{"formula": "elemental silicon", "case": "boron–chromium defect pair (B_Si–Cr_i), charge +1, spin 2, about Cs symmetry, nucleus: Si with 1 B at 2.19 Å, 3 Si at 2.38 to 2.45 Å and 1 Cr at 2.61 Å, 2.61 Å from the atom with the most spin", "xc": "HSE06", "Voronoi spin population of the atom [electrons]": 0.036, "PAW-sphere s spin population of the atom [electrons]": -0.001, "l = 1 component of the spin population in the atom's PAW sphere [electrons]": 0.006}
{"formula": "4H-carborundum", "case": "native carbon interstitial, 4H polytype, charge 0, spin 1, about Cs symmetry, nucleus: C with 1 C at 1.36 Å and 2 Si at 1.78 Å, part of the defect, 1.36 Å from the atom with the most spin", "xc": "r2SCAN on HSE06 geometries", "Voronoi spin population of the atom [electrons]": 0.645}
{"formula": "alpha-quartz silicon dioxide", "case": "chromium replacing silicon, charge +1, spin 1/2, about C2 symmetry, nucleus: Cr with 4 O at 1.67 to 1.68 Å, part of the defect and with the most spin", "xc": "PBEsol on HSE06 geometries", "Voronoi spin population of the atom [electrons]": 0.861}
{"formula": "baddeleyite-type hafnium dioxide", "case": "nitrogen replacing oxygen, charge +2, spin 1/2, on the O site with 3 Hf at a mean 2.08 Å, about C1 symmetry, nucleus: Hf with 7 O at 2.03 to 2.26 Å, 3.09 Å from the atom with the most spin", "xc": "r2SCAN on HSE06 geometries", "Voronoi spin population of the atom [electrons]": 0.011}